| Crystal | Space group | System | Method | Third- to second-order force ratio F_3/F_2 in percent at classical thermal displacements | Four-phonon scattering as a percentage of all scattering of heat-carrying phonons | Percentage contribution of tunneling to thermal conductivity |
|---|---|---|---|---|---|---|
| Gd2Mo3O12 | Pba2, No. 32 | at a temperature of 300 K | r2SCAN | 14 | 38 | 61 |
| Zn2Sn3O8 | C2/m | at 300 K | r2SCAN | 16 | 5 | 1 |
| MgCdGe2As4 | I-4, No. 82 | at a temperature of 300 K | r2SCAN+rVV10 | 18 | 12 | 1 |
| BeCdGe2As4 | I-4, No. 82 | at a temperature of 600 K | r2SCAN | 23 | 18 | 1 |
| ScVCo2Sb2 | Pmn21, No. 31 | at a temperature of 600 K | r2SCAN | 19 | 7 | 5 |
| Ti3AlC4 | Pm-3m, No. 221 | at a temperature of 600 K | r2SCAN | 16 | 10 | 4 |
| stannite Cu2CdGeS4 | - | at a temperature of 300 K | r2SCAN | 21 | 18 | 3 |
| BiCo2BP2O10 | P21/m, No. 11 | at a temperature of 600 K | r2SCAN+U | 18 | 12 | 29 |
| Y4Zr3O12 | P-1, No. 2 | at a temperature of 600 K | r2SCAN | 19 | 7 | 24 |
| NiRhAsO6 | P-31c, No. 163 | at a temperature of 600 K | r2SCAN+U | 18 | 8 | 7 |
| defect chalcopyrite CdGa2Se4 | I-4, No. 82 | at a temperature of 300 K | r2SCAN+rVV10 | 19 | 10 | 1 |
| ordered Mg0.8Zn0.2O | C2/m, No. 12 | at a temperature of 600 K | r2SCAN | 19 | 17 | 14 |